Computed values

Q: What does DFT-PBEsol give for a sheet of As2Se3?
A: The electron affinity is 4.61 eV.